{"compound": "Y2IrPdC", "space_group": "P4/mmm", "method": "r2SCAN+SOC", "density of states within about 0.4 eV of the Fermi level [states/eV per atom]": 0.386}
{"compound": "Hf4AlGaS", "space_group": "P-1", "method": "r2SCAN meta-GGA", "formation energy [eV/atom]": -0.76}